DFT results

[PET-OMAD-S (machine-learned potential)] In2Ga2PSb3 [R-3m, rhombohedral] (remark: without LO-TO splitting): maximum zone-center phonon frequency (no LO-TO splitting) = 172 1/cm
[PET-OMat-S (machine-learned potential)] MnFeGa [I4mm, tetragonal] (remark: without LO-TO splitting): maximum zone-center phonon frequency (no LO-TO splitting) = 311 1/cm